DFT results

## double perovskite Sr2EuRuO6
r2SCAN shifted to the HSE06 gap results
refractive index at 589 nm for light polarized along b: 2.41
refractive index for 589 nm light polarised parallel to the a-axis: 2.42
refractive index at 589 nm normal to the ab plane: 2.52

## Ba5Ru2O9Br2 in #194
r2SCAN shifted to the HSE06 gap results
index of refraction at 589 nm for light polarized perpendicular to the c-axis: 2.07
refractive index along the c axis at 589 nm: 2.08

## 2H delafossite copper indium oxide
r2SCAN shifted to the HSE06 gap results
index of refraction at 589 nm for light polarized perpendicular to the c-axis: 2.21
refractive index along the c axis at 589 nm: 2.01

## Zn7Sb2O12 in #15
r2SCAN shifted to the HSE06 gap results
refractive index at 589 nm at 29° to the c axis: 1.96
refractive index at 589 nm for light polarized along b: 1.98
index of refraction at 589 nm along a principal axis tilted 46° from a: 1.99

## CsK2FeCl5 in I4/mcm
r2SCAN+U+rVV10 shifted to the HSE06 gap results
index of refraction at 589 nm for light polarized perpendicular to the c-axis: 1.68
refractive index along the c axis at 589 nm: 1.69

## RbAuSe2 in #127
r2SCAN+rVV10 shifted to the HSE06 gap results
index of refraction at 589 nm for light polarized perpendicular to the c-axis: 2.79
refractive index along the c axis at 589 nm: 4.21

## BaGaNbO5 in #15
r2SCAN shifted to the HSE06 gap results
index of refraction at 589 nm along a principal axis tilted 7° from a: 2.05
refractive index at 589 nm for light polarized along b: 2.06
589 nm index of refraction with vibration direction nearly normal to (001): 2.10

## C16H14MnN8 in #14
r2SCAN+rVV10 shifted to the HSE06 gap results
index of refraction at 589 nm along a principal axis tilted 15° from a: 1.64
refractive index at 589 nm for light polarized along b: 1.72
refractive index at 589 nm at 29° to the c axis: 1.82

## Cs2Th(PO4)2 in #141
r2SCAN shifted to the HSE06 gap results
index of refraction at 589 nm for light polarized perpendicular to the c-axis: 1.68
refractive index along the c axis at 589 nm: 1.69

## ZnInAlTe2Se2 in P1
r2SCAN+rVV10 shifted to the HSE06 gap results
refractive index at 589 nm at 53° to the c axis: 2.97
index of refraction at 589 nm along a principal axis tilted 19° from a: 3.02
refractive index at 589 nm in a direction 34° from the b axis: 3.17

## RbScP2S7 in #5
r2SCAN+rVV10 shifted to the HSE06 gap results
589 nm index of refraction with vibration direction nearly normal to (001): 2.24
refractive index at 589 nm for light polarized along b: 2.31
index of refraction at 589 nm along a principal axis tilted 5° from a: 2.37

## Ag2CoTi2S6 in #12
r2SCAN shifted to the HSE06 gap results
refractive index at 589 nm at 13° to the c axis: 3.05
refractive index at 589 nm in a direction 13° from the b axis: 3.35
n(589 nm) nearly ⊥ bc: 4.22

## Rb2CaMnBr6 in #148
r2SCAN+U+rVV10 shifted to the HSE06 gap results
index of refraction at 589 nm for light polarized perpendicular to the c-axis: 1.81
refractive index along the c axis at 589 nm: 1.80

## Rb2VI4Cl2 in C2/m
r2SCAN+U+rVV10 shifted to the HSE06 gap results
refractive index at 589 nm at 57° to the c axis: 1.32
refractive index at 589 nm in a direction 8° from the b axis: 2.03
index of refraction at 589 nm along a principal axis tilted 17° from a: 2.31

## BaCe2O4 in #62
r2SCAN+U shifted to the HSE06 gap results
refractive index for 589 nm light polarised parallel to the a-axis: 2.10
refractive index at 589 nm for light polarized along b: 2.08
refractive index along the c axis at 589 nm: 2.11

## YIn2CrS6 in #146
r2SCAN shifted to the HSE06 gap results
index of refraction at 589 nm for light polarized perpendicular to the c-axis: 3.00
refractive index along the c axis at 589 nm: 3.02

## Y2Te2S in #72
r2SCAN+rVV10 shifted to the HSE06 gap results
refractive index for 589 nm light polarised parallel to the a-axis: 3.04
refractive index at 589 nm for light polarized along b: 3.29
refractive index along the c axis at 589 nm: 3.25

## TlBiCu2Cl6 in #148
r2SCAN shifted to the HSE06 gap + SOC results
index of refraction at 589 nm for light polarized perpendicular to the c-axis: 2.43
refractive index along the c axis at 589 nm: 2.10

## SrLaAuS3 in #63
r2SCAN shifted to the HSE06 gap results
refractive index for 589 nm light polarised parallel to the a-axis: 2.75
refractive index at 589 nm for light polarized along b: 2.67
refractive index along the c axis at 589 nm: 2.71

## C7H3NO6U in #14
r2SCAN+rVV10 shifted to the HSE06 gap results
refractive index at 589 nm at 15° to the c axis: 1.64
refractive index at 589 nm for light polarized along b: 1.83
index of refraction at 589 nm along a principal axis tilted 45° from a: 1.88

## K4(Se2)(SeH)2 in #12
r2SCAN+rVV10 shifted to the HSE06 gap results
refractive index at 589 nm for light polarized along b: 1.86
index of refraction at 589 nm along a principal axis tilted 39° from a: 1.89
refractive index at 589 nm at 18° to the c axis: 2.05

## C7H6N4O2 in #14
r2SCAN+rVV10 shifted to the HSE06 gap results
index of refraction at 589 nm along a principal axis tilted 42° from a: 1.76
refractive index at 589 nm for light polarized along b: 1.86
refractive index at 589 nm at 44° to the c axis: 2.11

## KScW2O8 in C2/c
r2SCAN shifted to the HSE06 gap results
index of refraction at 589 nm along a principal axis tilted 64° from a: 2.15
refractive index at 589 nm for light polarized along b: 2.22
refractive index at 589 nm at 23° to the c axis: 2.23

## RbNaPuCl6 in #163
r2SCAN+rVV10 shifted to the HSE06 gap results
index of refraction at 589 nm for light polarized perpendicular to the c-axis: 1.69
refractive index along the c axis at 589 nm: 1.67

## RbAg2SbS4 in I-42m
r2SCAN+rVV10 shifted to the HSE06 gap results
index of refraction at 589 nm for light polarized perpendicular to the c-axis: 2.75
refractive index along the c axis at 589 nm: 2.50

## AlPSe2S2 in #16
r2SCAN+rVV10 shifted to the HSE06 gap results
refractive index for 589 nm light polarised parallel to the a-axis: 2.28
refractive index at 589 nm for light polarized along b: 2.32
refractive index along the c axis at 589 nm: 2.20

## CaGdCuTe3 in Cmcm
r2SCAN+rVV10 shifted to the HSE06 gap results
refractive index for 589 nm light polarised parallel to the a-axis: 3.43
refractive index at 589 nm for light polarized along b: 3.57
refractive index along the c axis at 589 nm: 3.59

## MgMo2O2(PO4)2 in P-1
r2SCAN+U shifted to the HSE06 gap results
refractive index at 589 nm at 52° to the c axis: 2.18
n(589 nm) nearly ⊥ bc: 1.89
refractive index at 589 nm in a direction 29° from the b axis: 2.07

## C9H10N4O4 in #2
r2SCAN+rVV10 shifted to the HSE06 gap results
refractive index at 589 nm in a direction 39° from the b axis: 1.50
index of refraction at 589 nm along a principal axis tilted 48° from a: 2.15
refractive index at 589 nm at 37° to the c axis: 2.68

## lanthanum tantalate in #88
r2SCAN shifted to the HSE06 gap results
index of refraction at 589 nm for light polarized perpendicular to the c-axis: 2.04
refractive index along the c axis at 589 nm: 2.00

## Na2BaCeF8 in #119
r2SCAN shifted to the HSE06 gap results
index of refraction at 589 nm for light polarized perpendicular to the c-axis: 1.55
refractive index along the c axis at 589 nm: 1.56

## RbVBP2O8(OH) in #14
r2SCAN+U shifted to the HSE06 gap results
refractive index at 589 nm for light polarized along b: 1.60
index of refraction at 589 nm along a principal axis tilted 32° from a: 1.63
refractive index at 589 nm at 20° to the c axis: 1.66